Computed values

Q: What does r2SCAN give for Co3Sn2Se2 (R-3m)?
A: The ε_2^inter(3 eV) is 16 and the ε_2^inter(5 eV) is 11.

Q: What does r2SCAN+rVV10 give for BaP2 (Pc)?
A: The Pugh's ductility index (B/G) is 1.61, the speed of longitudinal sound waves is 4.11 km s⁻¹, the transverse sound velocity is 2.40 km s⁻¹, the average sound velocity is 2.66 km s⁻¹, the θ_D is 265 K and the minimum phonon thermal conductivity is 0.56 W/mK.